Computed values

Crystal & Symmetry & System & Functional & Remark & Result \\
\hline
cubic ruthenium monosilicide & Pm-3m, #221 & freestanding 0.62-nm-thick (110)-oriented thin film, 3 atomic layers & DFT-r2SCAN & not checked against measurements & E − E_bulk per atom at 0 K 0.446 eV per atom; surface excess energy based on nominal area at 0 K 1.78 J/m² \\
rocksalt MgO/CaO (110) superlattice & - & 2 and 2 cation planes in turn, stress-free & r2SCAN+rVV10 & not checked against measurements & energy relative to 0.5 rock-salt MgO + 0.5 rock-salt CaO 194.8 meV per formula unit \\
amorphous oxide with a metal composition of In:Ga:Zn = 1:2:1 & - & Zn atom (bonded to 5 O; 3.34 Å from the defect) at interstitial H (charge -1; as a hydroxyl; nearest metals Ga at 2.5 Å, Ga at 2.6 Å, Ga at 2.9 Å, Ga at 3.0 Å and Zn at 3.2 Å) & DFT-r2SCAN & such values missed their lab check; a learned potential made the glass; metals trap two of the electrons, and in HSE06 such forms are almost never as stable as charge +1 & C_Q(⁶⁷Zn) 16.7 MHz; ηQ 0.76 \\
fluorite-type lanthanum dihydride & - & r2SCAN structure & r2SCAN+SOC + Boltzmann transport with a constant relaxation time & the same calculation in r2SCAN missed its lab check on Hall coefficients for a constant mean free path & low-field Hall coefficient R0 at T = 295 K -0.909 ×10⁻¹⁰ m³/C \\